| compound | space group | functional | result |
|---|---|---|---|
| CaLa₂BiO₆ | #146 | r²SCAN | mh* (ab plane) 9.2 mₑ |
| Nb₂Ni₃B₂ | #65 | r²SCAN | ρλ along the worst axis 30.9 ×10⁻¹⁶ Ω m² |
| Na₂GaMoF₈ | #65 | r2SCAN+U | mh* along a 9.0 mₑ; hole effective mass along [010] 19 mₑ |
| EuY₄S₅ | #166 | r²SCAN | closest Y–S contact distance 2.76 Å; closest Eu–S contact distance 2.88 Å |
| Ag₁₂SnTe₇ | #148 | r2SCAN+rVV10 | mean Bader basin volume V_Bader of Ag 19.8 Å^3; mean Bader basin volume V_Bader of Sn 25.0 Å^3; mean Bader basin volume V_Bader of Te 31.7 Å^3 |
| Sc₂Co₅GaSi₂ | #127 | r²SCAN | mean atomic volume 13 Å³ per atom |
| ScRuB4 | Cmmm | r²SCAN | g(EF) 0.19 per eV per atom |
| Hf₄NiIr | #97 | r²SCAN | 5d-projected electron count per Hf site in the occupied bands 3.0; centre of gravity of the occupied Hf 5d states with respect to the Fermi energy -1.95 eV; 3d-projected electron count per Ni site in the occupied bands 8.8; centre of gravity of the occupied Ni 3d states with respect to the Fermi energy -2.34 eV; 5d-projected electron count per Ir site in the occupied bands 7.9; centre of gravity of the occupied Ir 5d states with respect to the Fermi energy -3.67 eV |